Simulation summary

bandylite (H4CuBO4Cl), Ge incorporated on the B sublattice, 1 in 4 / DFT (r2SCAN) / net spin moment of the cell 3 μB / largest spin moment on one atom 0.592 μB
CaPb2Te3 [P-3m1, #164] / DFT (r2SCAN) / lattice constant a 4.588 Å / lattice constant c 11.29 Å
ScNbPd6 [P4/mmm, #123], Ni incorporated on the Pd sublattice (next to 4 Nb and 8 Pd), 1 in 24 / r2SCAN+rVV10 / substitution energy 0.42 eV
Cs2PtHgBr6 [I4/mmm, #139] / PET-OMat-S (machine-learned potential) / bulk modulus 11 GPa
Al2Se5 [C2/m, #12] / r2SCAN+D3(BJ) / formation energy -0.67 eV per atom
chalcopyrite-type ZGP, Ir incorporated on the Ge sublattice, 1 in 8 / DFT (r2SCAN) / lattice constant a 5.449 Å / lattice constant c 10.66 Å / mean distance from the doped site to its 4 nearest neighbours 2.262 Å / change in volume per atom -0.553 %
ordered Hg0.5Zn0.5Se, (100) surface slab, about 11 Å thick ({10-10} on the underlying hexagonal axes) / HSEsol / ionization energy 6.07 eV
Ba2TaNbO6 [Fm-3m, #225] / SevenNet-l3i5 (machine-learned potential) / longitudinal speed of sound in a polycrystal 5.993 km/s / transverse speed of sound in a polycrystal 3.183 km/s / elastic Debye temperature 436.6 K
Ba2Mg3Ag [R-3m], Sr substituting for Ba, 1 in 8 / hybrid DFT (HSE06) / density of states within about 0.4 eV of the Fermi level 0.741 states/eV per atom
Co3Ga [Fm-3m], Pd substituting for Co (next to 8 Co), 1 in 24 / DFT-PBEsol / substitution energy 0.26 eV
ScAg2InO4 [P-3m1] / MACE-MPA-0 (machine-learned potential) / shear modulus (Hill average) 34.15 GPa / Young's modulus (Hill average) 92.63 GPa / elastic constant C11 164.1 GPa / elastic constant C12 59.61 GPa / elastic constant C13 66.78 GPa / elastic constant C33 282.2 GPa
Hf2Pt9Zn [P4/mmm], Pd substituting for Pt (site 2 of 4), 1 in 18 / r2SCAN+SOC / density of states within about 0.4 eV of the Fermi level 0.497 states/eV per atom